DFT results

Task: estimate the RPBE ΔSCF on r2SCAN+rVV10 geometries result for a surface Ti atom (bonded to 5 N, and to Cl of the adsorbate; 0.1 Å above the adsorbate-free surface's top heavy atom) beside reacted ClF3 (split into Cl (on Ti) and 3 × F (on Ti)) on bare TiN(100) (coverage 0.86 per nm²) (remark: its lab check passed, but had no case like this; its calibration, in a metal, may not carry over; other products may be lower).
Answer: Fermi-referenced Ti 2p3/2 XPS binding energy calibrated to a single measured peak 455.33 eV

Q: What does PBEsol on rescaled r2SCAN geometries give for an unsupported nanowire of diameter 1.65 nm with its axis along [100], made of tetragonal MoSi<sub>2</sub> [I4/mmm, No. 139] (51 atoms per repeat, as Mo17Si34) (remark: functionals differ widely on its moments; its moments gain little, and may vanish with more k-points)?
A: The largest atomic moment, m<sub>max</sub> is 0.00 Bohr magnetons.